Simulation summary

At the HSE06 hybrid DFT level, tetragonal AgCsC2 in No. 131 shows a volume of 31 Å³/atom.
At the EAM (force field) level, tetragonal PdTa2 in No. 140 (remark: without LO-TO splitting) shows a highest zone-center phonon of 253 cm-1.
At the PBE0@PBE level, trigonal Ge2Bi2Te5 (-0.8% isotropic strain within the (0001) plane) shows a calculated band gap of 1.6 eV.
At the SCAN level, tetragonal CuAg4Ba2Ge3 in No. 115 shows a volume of 22 Å³/atom.